Simulation summary

[DFT (r2SCAN)] diffusion of indium along the Σ3 (112)[1-10] symmetrical tilt grain boundary in body-centered cubic molybdenum (remark: this method missed its lab check): segregation energy from its most stable site in bulk Mo (negative if bound) = -0.23 eV